Formula, Case, Functional, Remark, Result
bilayer of a-Al2O3 on top of a-InGaZnO4, In atom (bonded to 3 O at 2.06 to 2.19 Å and 1 N at 2.16 Å; bonded to the added N; 1.0 Å into the amorphous Al2O3 from the interface) at an O vacancy with added N (charge -1; 2.6 Å into the amorphous Al2O3 from the interface) in a stack, r2SCAN ΔSCF on HSE06 geometries, atoms' shifts narrowly missed their lab check; one small model of the interface; includes a wider rearrangement of the stack, core-level In 3d binding-energy shift (relative to the same atom without the defect) 0.19 eV
cyclo[CH(O)CHCHCHCHCH]_ad → CHCHCHCHCHCHO_ad on the (111) surface of Rh, -, harmonic transition-state theory on RPBE//rev-vdW-DF2, -, log10 of the forward rate constant in s⁻¹ (200 °C) 4.1; log10 of the forward rate constant in s⁻¹ (300 °C) 5.7; log10 of the forward rate constant in s⁻¹ (400 °C) 6.9; log10 of the backward rate constant in s⁻¹ (300 °C) 5.1